Compound & Space group & Functional & Volume per atom [Å3/atom] \\
\hline
Cs$_2$Mg$_2$Te$_3$ & C2/m, #12 & r²SCAN+rVV10 & 40.0 \\
Pr$_4$Si$_3$S$_{12}$ & R3c, #161 & r2SCAN meta-GGA & 22.7 \\
Mg$_3$ScS$_4$ & Cmmm, #65 & r2SCAN meta-GGA & 17.8 \\
AuO(OH) & P$\bar{1}$, #2 & r2SCAN meta-GGA & 11.7 \\
RbNpVCl$_6$ & P$\bar{3}$1c, #163 & r²SCAN+U+rVV10 & 31.4 \\
Sr$_2$Ca$_2$Bi$_2$S & I4/mmm, #139 & r²SCAN+rVV10 & 33.5 \\
Ba$_2$CeGeO$_6$ & Fm$\bar{3}$m, #225 & r2SCAN meta-GGA & 14.4 \\
Sr2La4As3O2 & I4/mmm & r²SCAN+rVV10 & 25.9 \\